With r2SCAN, we obtain for Ca on Hf's site next to Ca on Hf's site in monoclinic HfO2 (space group P21/c) an E$_{bind}$ for (Ca$_{Hf}$-Ca$_{Hf}$)$^{-4}$ formed from Ca$_{Hf}^{-2}$ + Ca$_{Hf}^{-2}$ (isolated defects minus complex) of -0.75 eV. With HSE06, we obtain for fluorine on the oxygen site next to lithium on the gallium site in beta-gallia (space group C2/m) an E$_{bind}$ for (F$_{O}$-Li$_{Ga}$)$^{+2}$ formed from F$_{O}^{+1}$ + Li$_{Ga}^{+1}$ (isolated defects minus complex) of 0.33 eV, an E$_{bind}$ for (F$_{O}$-Li$_{Ga}$)$^{+1}$ formed from F$_{O}^{+1}$ + Li$_{Ga}^{0}$ (isolated defects minus complex) of 1.08 eV, an E$_{bind}$ for (F$_{O}$-Li$_{Ga}$)$^{0}$ formed from F$_{O}^{+1}$ + Li$_{Ga}^{-1}$ (isolated defects minus complex) of 1.37 eV and an E$_{bind}$ for (F$_{O}$-Li$_{Ga}$)$^{-1}$ formed from F$_{O}^{+1}$ + Li$_{Ga}^{-2}$ (isolated defects minus complex) of 1.65 eV. With HSE06, we obtain for substitutional tin next to hydrogen at an interstitial site in diamond (carbon) an E$_{bind}$ for p-type limit, E$_{F}$ = E$_{v}$ (isolated defects minus complex) of 1.05 eV, an E$_{bind}$ for E$_{F}$ = E$_{v}$ + E$_{g}$/2 (isolated defects minus complex) of -0.07 eV, an E$_{bind}$ for n-type limit, E$_{F}$ = E$_{c}$ (isolated defects minus complex) of -0.10 eV and an E$_{bind}$ for neutral pair from neutral constituents (isolated defects minus complex) of -0.25 eV. Calculations on fluorine at an interstitial site next to fluorine at an interstitial site in alpha-quartz silicon(IV) oxide with HSE06 (remark: the host may rearrange around F_i–F_i(0); F_i can rearrange into a lower defect) yield an E$_{bind}$ for (F$_{i}$-F$_{i}$)$^{0}$ formed from F$_{i}^{0}$ + F$_{i}^{0}$ (isolated defects minus complex) of 2.23 eV. Calculations on Ga on Hf's site next to La on Zr's site in HfZrO4 (space group Pc) (an ordered alloy) with PBE0 yield an E$_{bind}$ for (Ga$_{Hf}$-La$_{Zr}$)$^{-2}$ formed from Ga$_{Hf}^{-1}$ + La$_{Zr}^{-1}$ (isolated defects minus complex) of 0.07 eV. With HSE06, we obtain for Ca on Zr's site next to interstitial F in monoclinic ZrO2 (space group P21/c) (remark: Ca_Zr–F_i can rearrange into a lower defect; F_i can rearrange into a lower defect) an E$_{bind}$ for E$_{F}$ = E$_{v}$ + E$_{g}$/2 (isolated defects minus complex) of 0.12 eV and an E$_{bind}$ for n-type limit, E$_{F}$ = E$_{c}$ (isolated defects minus complex) of 0.12 eV. Calculations on an oxygen-site vacancy next to a silicon-site vacancy in zircon-type ZrSiO$_{4}$ with HSE06 (remark: v_O–v_Si can rearrange into a lower defect; v_Si(0) can rearrange into a lower defect; the host may rearrange around v_Si(0); v_Si can rearrange into a lower defect) yield an E$_{bind}$ for neutral pair from neutral constituents (isolated defects minus complex) of 6.01 eV. Calculations on arsenic on the silicon site next to phosphorus on the carbon site in 4H-carborundum with HSE06 (remark: As_Si–P_C(+2) can rearrange into a lower defect) yield an E$_{bind}$ for p-type limit, E$_{F}$ = E$_{v}$ (isolated defects minus complex) of -0.52 eV and an E$_{bind}$ for E$_{F}$ = E$_{v}$ + E$_{g}$/2 (isolated defects minus complex) of -0.52 eV. With PBE0, we obtain for fluorine on the oxygen site next to hafnium on the aluminum site in θ-aluminium oxide (space group C2/m) an E$_{bind}$ for (F$_{O}$-Hf$_{Al}$)$^{+2}$ formed from F$_{O}^{+1}$ + Hf$_{Al}^{+1}$ (isolated defects minus complex) of -0.88 eV, an E$_{bind}$ for (F$_{O}$-Hf$_{Al}$)$^{0}$ formed from F$_{O}^{+1}$ + Hf$_{Al}^{-1}$ (isolated defects minus complex) of 0.93 eV, an E$_{bind}$ for (F$_{O}$-Hf$_{Al}$)$^{-1}$ formed from F$_{O}^{0}$ + Hf$_{Al}^{-1}$ (isolated defects minus complex) of 1.92 eV and an E$_{bind}$ for (F$_{O}$-Hf$_{Al}$)$^{-2}$ formed from F$_{O}^{-1}$ + Hf$_{Al}^{-1}$ (isolated defects minus complex) of 1.68 eV. Calculations on substitutional platinum next to substitutional tin in diamond cubic elemental silicon (space group Fd$\bar{3}$m) with HSE06 yield an E$_{bind}$ for p-type limit, E$_{F}$ = E$_{v}$ (isolated defects minus complex) of 0.24 eV, an E$_{bind}$ for E$_{F}$ = E$_{v}$ + E$_{g}$/2 (isolated defects minus complex) of 0.25 eV, an E$_{bind}$ for n-type limit, E$_{F}$ = E$_{c}$ (isolated defects minus complex) of 0.11 eV and an E$_{bind}$ for neutral pair from neutral constituents (isolated defects minus complex) of 0.25 eV. Calculations on Ga on As's site next to Si on As's site in zinc-blende GaAs (space group F-43m) with HSE06 yield an E$_{bind}$ for (Ga$_{As}$-Si$_{As}$)$^{+1}$ formed from Ga$_{As}^{+1}$ + Si$_{As}^{-1}$ + h⁺ (isolated defects minus complex) of 0.49 eV, an E$_{bind}$ for (Ga$_{As}$-Si$_{As}$)$^{0}$ formed from Ga$_{As}^{+1}$ + Si$_{As}^{-1}$ (isolated defects minus complex) of 0.41 eV, an E$_{bind}$ for (Ga$_{As}$-Si$_{As}$)$^{-1}$ formed from Ga$_{As}^{0}$ + Si$_{As}^{-1}$ (isolated defects minus complex) of 0.29 eV, an E$_{bind}$ for (Ga$_{As}$-Si$_{As}$)$^{-2}$ formed from Ga$_{As}^{-1}$ + Si$_{As}^{-1}$ (isolated defects minus complex) of -0.12 eV and an E$_{bind}$ for (Ga$_{As}$-Si$_{As}$)$^{-3}$ formed from Ga$_{As}^{-2}$ + Si$_{As}^{-1}$ (isolated defects minus complex) of -0.55 eV. With HSE06, we obtain for hafnium on the silicon site next to oxygen on the nitrogen site in beta-trisilicon tetranitride (remark: the host may rearrange around Hf_Si–O_N(-1); the host may rearrange around O_N(-1)) an E$_{bind}$ for (Hf$_{Si}$-O$_{N}$)$^{-1}$ formed from Hf$_{Si}^{0}$ + O$_{N}^{-1}$ (isolated defects minus complex) of 1.01 eV. Calculations on F on O's site next to Si on Ge's site in α-quartz GeO2 (space group P3121) with HSE06 (remark: F_O–Si_Ge(-1) has rearranged away from the named sites) yield an E$_{bind}$ for n-type limit, E$_{F}$ = E$_{c}$ (isolated defects minus complex) of -0.34 eV. With PBE0, we obtain for a lanthanum-site vacancy next to hydrogen at an interstitial site in A-lanthanum(III) oxide (remark: the host may rearrange around v_La–H_i(0); the host may rearrange around v_La(-1)) an E$_{bind}$ for (V$_{La}$-H$_{i}$)$^{0}$ formed from V$_{La}^{-1}$ + H$_{i}^{+1}$ (isolated defects minus complex) of 1.20 eV. Calculations on chlorine on the oxygen site next to a copper-site vacancy in cuprite (dicopper oxide) with r2SCAN yield an E$_{bind}$ for (Cl$_{O}$-V$_{Cu}$)$^{0}$ formed from Cl$_{O}^{+1}$ + V$_{Cu}^{-1}$ (isolated defects minus complex) of 1.78 eV and an E$_{bind}$ for (Cl$_{O}$-V$_{Cu}$)$^{-1}$ formed from Cl$_{O}^{0}$ + V$_{Cu}^{-1}$ (isolated defects minus complex) of 1.02 eV. Calculations on silicon on the gallium site next to tin on the gallium site in indium gallium zinc oxide (InGaZnO$_{4}$) (space group P2/m) (an ordered alloy) with r2SCAN yield an E$_{bind}$ for (Si$_{Ga}$-Sn$_{Ga}$)$^{+2}$ formed from Si$_{Ga}^{+1}$ + Sn$_{Ga}^{+1}$ (isolated defects minus complex) of -0.31 eV.